Compound; Case; Functional; Remark; Result
a-Al₂O₃ with a surface OH coverage of 7.2 per nm²; "MoCl5 adsorbed on a full inhibitor layer of pinacolborane (bound by HBpin + H* → BC6H12O2* + H2; 2.7 per nm²), less one molecule per cell,, lateral cell area: 1.11 nm²"; transition-state theory on rev-vdW-DF2//r2SCAN+rVV10; "not checked against measurements; one patch of a glass that a learned potential made; the slab has a lower form; with estimated vibrations"; "Arrhenius activation energy of molecular desorption at 400 °C 1.02 eV; base-10 logarithm of the rate constant for desorption of the intact molecule in s⁻¹ at 250 °C 9.1; base-10 logarithm of the rate constant for desorption of the intact molecule in s⁻¹ at 400 °C 11.4; base-10 logarithm of the rate constant for desorption of the intact molecule in s⁻¹ at 550 °C 12.8"
hydroxylated monoclinic HfO2(-111), with 2.3 terminal OH and 2.3 bridging OH per nm²; "tetrakis(dimethylamido)hafnium adsorbed on a full inhibitor layer of aniline (bound by aniline + OH* → C6H6N* + H2O; 4.6 per nm²), less one molecule per cell,, 1.31 nm² cell"; transition-state theory on ωB97M-V//r2SCAN+rVV10; "not checked against measurements; with estimated vibrations"; "Arrhenius activation energy of molecular desorption at 250 °C 0.76 eV; base-10 logarithm of the rate constant for desorption of the intact molecule in s⁻¹ at 150 °C 10.0; base-10 logarithm of the rate constant for desorption of the intact molecule in s⁻¹ at 250 °C 11.8; base-10 logarithm of the rate constant for desorption of the intact molecule in s⁻¹ at 350 °C 12.9"
TiN(111), with a full layer of O in the places of the next N, and H on one O in three, carrying the product of O-H* + MoF6 → O-MoF5* + HF; H2 adsorbed, 0.93 nm² cell; transition-state theory on rev-vdW-DF2//r2SCAN+rVV10; not checked against measurements; "Arrhenius activation energy of molecular desorption at 250 °C 0.02 eV; base-10 logarithm of the rate constant for desorption of the intact molecule in s⁻¹ at 150 °C 12.3; base-10 logarithm of the rate constant for desorption of the intact molecule in s⁻¹ at 250 °C 12.3; base-10 logarithm of the rate constant for desorption of the intact molecule in s⁻¹ at 350 °C 12.3; base-10 logarithm of the rate constant for desorption of the intact molecule in s⁻¹ at 450 °C 12.3"
bare Cu(110); "MoO2Cl2 adsorbed on a full inhibitor layer of (dimethylamino)trimethylsilane (bound by SiMe3(NMe2) → SiC5H14N* + ½ H2; 1.9 per nm²), 1.08 nm² cell"; transition-state theory on optB88-vdW//r2SCAN+rVV10; "not checked against measurements; with estimated vibrations"; "Arrhenius activation energy of molecular desorption at 400 °C 1.39 eV; base-10 logarithm of the rate constant for desorption of the intact molecule in s⁻¹ at 250 °C 3.8; base-10 logarithm of the rate constant for desorption of the intact molecule in s⁻¹ at 400 °C 6.8; base-10 logarithm of the rate constant for desorption of the intact molecule in s⁻¹ at 550 °C 8.7"
Co(0001) with 1 ML of H in fcc hollow sites; MoO2Cl2 adsorbed, lateral cell area: 0.84 nm²; transition-state theory on optB88-vdW//r2SCAN+rVV10; "not checked against measurements; another reaction may be faster"; "Arrhenius activation energy of molecular desorption at 250 °C 0.39 eV; base-10 logarithm of the rate constant for desorption of the intact molecule in s⁻¹ at 150 °C 11.4; base-10 logarithm of the rate constant for desorption of the intact molecule in s⁻¹ at 250 °C 12.4; base-10 logarithm of the rate constant for desorption of the intact molecule in s⁻¹ at 350 °C 12.9"
W(110) + (2×1)-O(3-fold hollow) at θ = 1/2; "MoO2Cl2 adsorbed on a full inhibitor layer of (dimethylamino)trimethylsilane (bound by SiMe3(NMe2) → SiC3H9* + C2H6N*; 1.2 per nm²), lateral cell area: 1.70 nm²"; transition-state theory on rev-vdW-DF2//r2SCAN+rVV10; "not checked against measurements; with estimated vibrations"; "Arrhenius activation energy of molecular desorption at 400 °C 1.65 eV; base-10 logarithm of the rate constant for desorption of the intact molecule in s⁻¹ at 250 °C 2.3; base-10 logarithm of the rate constant for desorption of the intact molecule in s⁻¹ at 400 °C 5.9; base-10 logarithm of the rate constant for desorption of the intact molecule in s⁻¹ at 550 °C 8.1"
(OH + H)/Si(100)-(2×1) (1 OH and 1 H per dimer, all OH on the same side of the row); (cyclopentadienyl)tris(dimethylamido)hafnium adsorbed, lateral cell area: 1.18 nm²; transition-state theory on optB88-vdW//r2SCAN+rVV10; not checked against measurements; "Arrhenius activation energy of molecular desorption at 250 °C 1.04 eV; base-10 logarithm of the rate constant for desorption of the intact molecule in s⁻¹ at 150 °C 8.2; base-10 logarithm of the rate constant for desorption of the intact molecule in s⁻¹ at 250 °C 10.6; base-10 logarithm of the rate constant for desorption of the intact molecule in s⁻¹ at 350 °C 12.2"
a-SiO₂ with a surface OH coverage of 4.1 per nm²; "bis(ethylcyclopentadienyl)ruthenium adsorbed on a full inhibitor layer of (dimethylamino)dimethyl(3,3,3-trifluoropropyl)silane (bound by SiMe2(C2H4CF3)(NMe2) + H* → SiC5H10F3* + C2H7N; 2.1 per nm²), lateral cell area: 1.45 nm²"; transition-state theory on HSE06-D3(BJ)//r2SCAN+rVV10; "not checked against measurements; one patch of a glass that a learned potential made; the slab has a lower form; with estimated vibrations"; "Arrhenius activation energy of molecular desorption at 250 °C 0.62 eV; base-10 logarithm of the rate constant for desorption of the intact molecule in s⁻¹ at 150 °C 10.9; base-10 logarithm of the rate constant for desorption of the intact molecule in s⁻¹ at 250 °C 12.3"
amorphous Si₂N₂O with surface coverages of 1.7 nm⁻² for NH₂, 3.4 nm⁻² for OH and 3.4 nm⁻² for NH; MoCl5 adsorbed, lateral cell area: 1.18 nm²; transition-state theory on HSE06-D3(BJ)//r2SCAN+rVV10; "not checked against measurements; includes a surface proton's move; one patch of a glass that a learned potential made; the slab has a lower form"; "Arrhenius activation energy of molecular desorption at 250 °C 1.59 eV; base-10 logarithm of the rate constant for desorption of the intact molecule in s⁻¹ at 150 °C -0.3; base-10 logarithm of the rate constant for desorption of the intact molecule in s⁻¹ at 250 °C 3.4; base-10 logarithm of the rate constant for desorption of the intact molecule in s⁻¹ at 350 °C 5.8; base-10 logarithm of the rate constant for desorption of the intact molecule in s⁻¹ at 450 °C 7.6"
distorted cubic TaN(100), bare; "MoCl5 adsorbed on a full inhibitor layer of bis(dimethylamino)dimethylsilane (bound by SiMe2(NMe2)2 → SiC4H12N* + C2H6N*; 1.3 per nm²), lateral cell area: 1.54 nm²"; transition-state theory on optB88-vdW//r2SCAN+rVV10; "not checked against measurements; its electronic state is in doubt; the ideal slab's distortion is peculiar to this cell; with estimated vibrations"; "Arrhenius activation energy of molecular desorption at 400 °C 5.29 eV; base-10 logarithm of the rate constant for desorption of the intact molecule in s⁻¹ at 250 °C -31.4; base-10 logarithm of the rate constant for desorption of the intact molecule in s⁻¹ at 400 °C -20.0; base-10 logarithm of the rate constant for desorption of the intact molecule in s⁻¹ at 550 °C -12.8"
Mo(110) + (2×1)-O(3-fold hollow) at θ = 1/2; "HfCl4 adsorbed on a full inhibitor layer of (dimethylamino)trimethylsilane (bound by SiMe3(NMe2) → SiC3H9* + C2H6N*; 1.1 per nm²), less one molecule per cell,, lateral cell area: 1.82 nm²"; transition-state theory on r2SCAN+rVV10; "not checked against measurements; with estimated vibrations"; "Arrhenius activation energy of molecular desorption at 250 °C 2.47 eV; log10(A_des / s⁻¹) for molecular desorption at 250 °C 17.4; base-10 logarithm of the rate constant for desorption of the intact molecule in s⁻¹ at 150 °C -12.1; base-10 logarithm of the rate constant for desorption of the intact molecule in s⁻¹ at 250 °C -6.5; base-10 logarithm of the rate constant for desorption of the intact molecule in s⁻¹ at 350 °C -2.6"
hydroxylated (0001) surface of wurtzite ZnO with 5.6 bridging OH groups per nm²; "bis(ethylcyclopentadienyl)ruthenium adsorbed on a full inhibitor layer of aniline (bound by aniline + OH* → C6H6N* + H2O; 4.9 per nm²), lateral cell area: 1.44 nm²"; transition-state theory on rev-vdW-DF2//r2SCAN+rVV10; "not checked against measurements; the polar slab has an unscreened field; with estimated vibrations"; "Arrhenius activation energy of molecular desorption at 250 °C 0.57 eV; base-10 logarithm of the rate constant for desorption of the intact molecule in s⁻¹ at 150 °C 11.4; base-10 logarithm of the rate constant for desorption of the intact molecule in s⁻¹ at 250 °C 12.8"
AlN(0001), with NH2 on three in four of the top Al atoms and NH3 on the rest, carrying the product of Ru(PhEt)(Et-chd) → Ru(PhEt)* + Et-chd; H2 adsorbed, lateral cell area: 1.00 nm²; transition-state theory on rev-vdW-DF2//r2SCAN+rVV10; "not checked against measurements; includes a rearrangement of the surface; the polar slab has an unscreened field; the precursor's own reaction is doubtful"; "Arrhenius activation energy of molecular desorption at 250 °C 0.02 eV; base-10 logarithm of the rate constant for desorption of the intact molecule in s⁻¹ at 150 °C 12.0; base-10 logarithm of the rate constant for desorption of the intact molecule in s⁻¹ at 250 °C 12.0; base-10 logarithm of the rate constant for desorption of the intact molecule in s⁻¹ at 350 °C 12.1; base-10 logarithm of the rate constant for desorption of the intact molecule in s⁻¹ at 450 °C 12.1"
disordered RuO₂ layer on Ru(0001), with 3.8 OH per nm² (a model of ruthenium's native oxide); "bis(ethylcyclopentadienyl)ruthenium adsorbed on a full inhibitor layer of pyridine (bound by pyridine → pyridine*; 1.9 per nm²), less one molecule per cell,, lateral cell area: 1.57 nm²"; transition-state theory on rev-vdW-DF2//r2SCAN+rVV10; "not checked against measurements; its electronic state is in doubt; one patch of a glass that a learned potential made; with estimated vibrations"; "Arrhenius activation energy of molecular desorption at 250 °C 1.12 eV; base-10 logarithm of the rate constant for desorption of the intact molecule in s⁻¹ at 150 °C 4.9; base-10 logarithm of the rate constant for desorption of the intact molecule in s⁻¹ at 250 °C 7.4; base-10 logarithm of the rate constant for desorption of the intact molecule in s⁻¹ at 350 °C 9.2"
amorphous Si3N4 with 4.3 F and 4.3 NH per nm²; tetrakis(ethylmethylamido)hafnium adsorbed, 1.16 nm² cell; transition-state theory on optB88-vdW//r2SCAN+rVV10; "not checked against measurements; crowded by its periodic images; one patch of a glass that a learned potential made; the slab has a lower form"; "Arrhenius activation energy of molecular desorption at 250 °C 1.35 eV; base-10 logarithm of the rate constant for desorption of the intact molecule in s⁻¹ at 150 °C 5.4; base-10 logarithm of the rate constant for desorption of the intact molecule in s⁻¹ at 250 °C 8.5; base-10 logarithm of the rate constant for desorption of the intact molecule in s⁻¹ at 350 °C 10.6; base-10 logarithm of the rate constant for desorption of the intact molecule in s⁻¹ at 450 °C 12.0"
hydroxylated (0001) surface of hexagonal La₂O₃ with 10.0 OH groups per nm²; "bis(ethylcyclopentadienyl)ruthenium adsorbed on a full inhibitor layer of aniline (bound by aniline + OH* → C6H6N* + H2O; 3.3 per nm²), lateral cell area: 1.20 nm²"; transition-state theory on r2SCAN+rVV10; "not checked against measurements; the slab has a lower form; the surface has many forms, and lower ones may exist; with estimated vibrations"; "Arrhenius activation energy of molecular desorption at 250 °C 0.67 eV; log10(A_des / s⁻¹) for molecular desorption at 250 °C 18.2; base-10 logarithm of the rate constant for desorption of the intact molecule in s⁻¹ at 150 °C 10.2; base-10 logarithm of the rate constant for desorption of the intact molecule in s⁻¹ at 250 °C 11.8; base-10 logarithm of the rate constant for desorption of the intact molecule in s⁻¹ at 350 °C 12.8"
bare (110) face of NiAl; tetrakis(ethylmethylamido)hafnium adsorbed, lateral cell area: 0.92 nm²; transition-state theory on rev-vdW-DF2//r2SCAN+rVV10; "not checked against measurements; crowded by its periodic images"; "Arrhenius activation energy of molecular desorption at 250 °C 1.85 eV; base-10 logarithm of the rate constant for desorption of the intact molecule in s⁻¹ at 150 °C 1.2; base-10 logarithm of the rate constant for desorption of the intact molecule in s⁻¹ at 250 °C 5.5; base-10 logarithm of the rate constant for desorption of the intact molecule in s⁻¹ at 350 °C 8.3; base-10 logarithm of the rate constant for desorption of the intact molecule in s⁻¹ at 450 °C 10.3"
clean (0001) facet of Ru; "H2 adsorbed on a full inhibitor layer of CF3COOH (bound by CF3COOH → C2O2F3* + ½ H2; 6.3 per nm²), lateral cell area: 1.57 nm²"; transition-state theory on rev-vdW-DF2//r2SCAN+rVV10; r2SCAN+rVV10 missed its lab check on layers' densities and losses; "Arrhenius activation energy of molecular desorption at 250 °C 0.37 eV; base-10 logarithm of the rate constant for desorption of the intact molecule in s⁻¹ at 150 °C 10.9; base-10 logarithm of the rate constant for desorption of the intact molecule in s⁻¹ at 250 °C 11.7; base-10 logarithm of the rate constant for desorption of the intact molecule in s⁻¹ at 350 °C 12.3; base-10 logarithm of the rate constant for desorption of the intact molecule in s⁻¹ at 450 °C 12.7"